Simulation summary

crystal, symmetry, case, functional, remark, result
KAgCdS2, "P2/c, no. 13", -, DFT (LDA), doubtful: it includes the strain energy of another functional's geometry, formation energy -0.68 eV per atom
ZrSnS4, "C2/m, no. 12", -, r2SCAN+D3(BJ), -, shear modulus (Hill average) 21.30 GPa; Young's modulus (Hill average) 53.23 GPa; Poisson's ratio (Hill average) 0.249
C7H6N4O, P-1, -, rVV10, without LO-TO splitting, highest zone-center phonon 3070 cm⁻¹
Cu2GaTiS4, "I-4, no. 82", -, DFT-r2SCAN, -, volume 19.1 Å³ per atom
Pt5CuP, "P4/mmm, no. 123", -1.5% biaxial strain in the (001) plane, PET-MAD-S 1.6 (machine-learned potential), -, volume 14.6 Å³ per atom
CH5NO2, Pc, -, HSE06+D3, -, calculated smallest direct gap 6.755 eV
Nb3Hf2Ta3C8, "P2/m, no. 10", -, HSE12s, -, density of states within about 0.4 eV of the Fermi level 0.256 states/eV per atom
Ru6Al5Sn, "Cmmm, no. 65", on the lattice of Ru6Al5Ge, mBEEF, -, calculated band gap 0.00 eV
B7As3Bi4, "R3m, no. 160", -, PET-OMAD-S (machine-learned potential), -, volume 17.3 Å³ per atom
Ti5Pb, "Cmmm, no. 65", -, DFT-HSE06, -, elastic Debye temperature 373.6 K
Ni4Au3, "I4/mmm, no. 139", no spin, r2SCAN-L, doubtful: it includes the strain energy of another functional's geometry, energy relative to the ferromagnetic start 42.73 meV per Ni atom
KAuS2, Cmcm, on the lattice of RbAuS2, DFT-PBEsol, -, hole mass (harmonic mean over directions) 1.178 m_e
TiNbAs, "P4/nmm, no. 129", -, r2SCAN+SOC, -, formation energy -0.55 eV per atom
K2Zn3Cd5P2As4, "Fmm2, no. 42", -, DFT-PBEsol, -, calculated band gap 0.18 eV
In2Sb2Al3As7, R3m, on the lattice of In2Ga2Al3As7, DFT-r2SCAN, -, calculated band gap 0.00 eV
tetragonal SrTiO3, -, at 3 GPa, DFT-r2SCAN, doubtful, hole mass (harmonic mean over directions) 1.315 m_e
MoTi4N5, "I4/mmm, no. 139", -, DFT-HSE06, -, bulk modulus 324 GPa
C4H20Cl6Ir2O6, P-1, "+1.6% biaxial strain in the (001) plane, other dimensions held", HSE06+D3(BJ), doubtful, hole mass (harmonic mean over directions) 8.086 m_e
Sr7In3O2, "Cmmm, no. 65", +1% uniaxial strain along [100], DFT-r2SCAN, -, volume 28.8 Å³ per atom
V4W3, "I4/mmm, no. 139", +3.6% shear strain between [110] and [001], AM05, -, density of states within about 0.2 eV of the Fermi level 0.979 states/eV per atom
AlSe, "Pnnm, no. 58", -, SevenNet-l3i5 (machine-learned potential), -, volume 26.9 Å³ per atom
C10H10FeN4O10, "P-1, no. 2", at 1.5 GPa, DFT-HSE06, -, electron effective mass 2.88 electron masses
CCl3F3Sn, "C2/m, no. 12", -, HSE06+D3, doubtful, electron effective mass 2.51 electron masses
Ga8Te5Se3, "Pm, no. 6", Pm order with 36% unlike pairs, B3PW91, -, calculated band gap 1.53 eV